r2SCAN predicts that hexagonal Ca₂(NO₃)(OH)₃ (P-62m) has a formation enthalpy of -1.69 eV atom⁻¹.
r2SCAN predicts that tetragonal HfO₂ (P4₂/nmc) has a formation enthalpy of -3.75 eV atom⁻¹. Experimentally, HfO2 (monoclinic, P21/c) has a formation enthalpy of -1144.7 kJ/mol (298 K).
r2SCAN+rVV10 predicts that tetragonal Cs₃Cd₂I₂Br₅ (I4/mmm) has a formation enthalpy of -1.51 eV atom⁻¹.
PBEsol predicts that rhombohedral Mg₂Ag₂In (R3m) has a formation enthalpy of -0.16 eV atom⁻¹.
r2SCAN+rVV10 gives ThSi2-type YSi₂ a formation enthalpy of -0.59 eV atom⁻¹.
r2SCAN predicts that Ta3S (P4/nmm) has a formation enthalpy of -0.52 eV atom⁻¹.
r2SCAN+rVV10 gives cubic La₂RhIn (Fm-3m) a formation enthalpy of -0.49 eV atom⁻¹.
r2SCAN+rVV10 gives Hf2SeS3 (R-3m) a formation enthalpy of -1.73 eV atom⁻¹.
r2SCAN+rVV10 gives orthorhombic CsPdBr₃ (Fmmm) a formation enthalpy of -0.99 eV atom⁻¹.
r2SCAN predicts that KPtGe (Pnma) has a formation enthalpy of -0.31 eV atom⁻¹.
HSE06+D3 predicts that trigonal Cd₂SeBr₂ (P-3m1) has a formation enthalpy of -0.84 eV atom⁻¹.
r2SCAN+rVV10 gives triclinic ordered Cs₀.₅Li₀.₅BeCl₃ (P1) a formation enthalpy of -1.97 eV atom⁻¹.
r2SCAN gives Hf3AuN (Pm-3m) a formation enthalpy of -1.01 eV atom⁻¹.
PBE gives Y2RuH2 (I4/mmm) a formation enthalpy of -0.50 eV atom⁻¹.
r2SCAN+rVV10 gives monoclinic TlBa₂BiS₄ (Cm) a formation enthalpy of -1.48 eV atom⁻¹.
r2SCAN gives orthorhombic Cs₂BrClF₂ (Cmmm) a formation enthalpy of -1.98 eV atom⁻¹.
r2SCAN predicts that NaOsO3 (Cmcm) (no spin) has a formation enthalpy of -1.33 eV atom⁻¹.
r2SCAN gives monoclinic Hg₂As₂O₇ (C2/c) a formation enthalpy of -0.98 eV atom⁻¹.
r2SCAN+rVV10 predicts that rhombohedral CsHgScI₆ (R3) has a formation enthalpy of -1.05 eV atom⁻¹.
PBEsol gives orthorhombic NiGe₂ (Cmce) a formation enthalpy of -0.23 eV atom⁻¹.
rev-vdW-DF2 predicts that BiPoBr (R-3m) has a formation enthalpy of -0.42 eV atom⁻¹.
r2SCAN predicts that SrMgBiH (P-3m1) has a formation enthalpy of -0.68 eV atom⁻¹.
r2SCAN gives hexagonal Sr₂Au₂GaSi (P-6m2) a formation enthalpy of -0.70 eV atom⁻¹.
r2SCAN+rVV10 gives monoclinic AgInSn₂S₄ (C2/m) a formation enthalpy of -0.49 eV atom⁻¹.
r2SCAN gives orthorhombic MoO₂Cl₂·H₂O (Pmn2₁) a formation enthalpy of -1.42 eV atom⁻¹. Experiment gives MoO2Cl2(H2O) (phase not stated) a formation enthalpy of -245.4 kcal/mol (298 K).
r2SCAN predicts that rhombohedral Zr₂Tc₃Co (R-3m) (no spin) has a formation enthalpy of -0.28 eV atom⁻¹.
r2SCAN+rVV10 gives monoclinic AlSiS₃ (C2/m) a formation enthalpy of -0.93 eV atom⁻¹.
r2SCAN predicts that Zn2PI (I-42d) has a formation enthalpy of -0.46 eV atom⁻¹.
r2SCAN+rVV10 predicts that hexagonal ordered Rb₀.₅Na₀.₅Se (P6₃/mmc) has a formation enthalpy of -1.02 eV atom⁻¹.
r2SCAN predicts that monoclinic ZrF₄ has a formation enthalpy of -4.04 eV atom⁻¹. As measured, ZrF4 (C2/c) has a formation enthalpy of -1911.3 kJ/mol (monoclinic, 298 K).
r2SCAN gives rhombohedral Zr₂NSe₂ (R-3m) a formation enthalpy of -1.58 eV atom⁻¹.
HSE06 gives charge-disproportionated CaFeO₃ a formation enthalpy of -2.06 eV atom⁻¹.